Simulation summary

At the mBJ level, Ga3AlSb4 (Amm2) shows a computed bandgap energy of 0.9 eV.